Computed values

Compound  Space group  Method  N(E) within ~0.2 eV of EF [states/eV per atom]
LaMg5Ga2  Immm  TM  0.401